Compound	Space group	Case	Theory	Remark	Result
barium molybdate	I4_1/a, tetragonal	at 16 GPa	PET-MAD-S 1.6 (machine-learned potential)	-	volume 14.0 Å³ per atom
H2VO3	C2/c, monoclinic	FM state	r²SCAN+D3(BJ)	-	largest spin moment on one atom 1.064 μB
Nb4Re	I4/m, tetragonal	-	PET-OMat-S (machine-learned potential)	without LO-TO splitting	highest zone-center phonon 240 cm⁻¹
silicon dioxide	Cc, monoclinic	biaxially strained by +1.5% in the (001) plane, cell otherwise fixed	GGA-PBEsol	doubtful	hole mass (harmonic mean over directions) 2.316 m_e
SnNS3	R-3, rhombohedral	-	HSE	-	density of states within about 0.2 eV of the Fermi level 0.163 states/eV per atom
Hf2VCr2N5	R3m, rhombohedral	-	GGA-PBEsol	doubtful: the cells may differ in a second way, such as a distortion that only some of them made, so their differences needn't come from the stated change	largest spin moment on one atom 1.857 μB
RaCr2Bi2	I4/mmm	+2% biaxial strain in the (110) plane	GGA-PBEsol	-	theoretical band gap 0.00 eV
In2ZrCl6	P-3m1, trigonal	-	r²SCAN+rVV10	-	density 3.652 g/cm³; mean distance to the nearest neighbour 2.642 Å; lattice constant a 7.011 Å; lattice constant c 5.698 Å; mean distance from the Zr site to its 6 nearest neighbours 2.467 Å
Na2FeGeS4	C2	spins up-up-down	SOGGA	-	largest spin moment on one atom 3.131 μB; energy relative to the parallel start 2.459 meV per Fe atom
C5H8O3	C2/c	-	rVV10	-	theoretical band gap 5.97 eV
K2MnCl4Br2	I4/mmm, tetragonal	-	r²SCAN	doubtful	hole mass (harmonic mean over directions) 1.182 m_e
W2Mo2SeTe7	Cm, monoclinic	-	r²SCAN+rVV10	-	electron effective mass 0.67 electron masses